Computed values

## α-cristobalite SiO2(101) terminated by 4.9 non-geminal single silanol groups per nm², reaction O-SiMe3* + ZrCl4 → O-ZrCl3* + SiMe3Cl (inhibitor's displacement; following O-H* + SiMe3(NMe2) → O-SiMe3* + HNMe2; the grafted Si is bonded to one O of the surface), A = 1.63 nm² per surface cell
r²SCAN+rVV10 results
d_Zr-O (new bond, final state): 1.93 Å

## Cu2O(100) with a bridging OH density of 5.6 nm⁻², as a model of the native oxide on Cu, reaction O-H* + Zr(NMe2)4 → O-Zr(NMe2)3* + HNMe2 (Zr(NMe2)4 = tetrakis(dimethylamido)zirconium), A = 1.43 nm² per cell
r²SCAN+rVV10 results
r(Zr–O) for the bond formed, product structure: 1.97 Å

## hydroxylated monoclinic ZrO2(001), with 7.5 bridging OH per nm², reaction O-H* + Zr(NEtMe)4 → O-Zr(NEtMe)3* + HNEtMe (first ligand exchange), 1.07 nm² cell
r²SCAN+rVV10 results
d_Zr-O (new bond, final state): 1.96 Å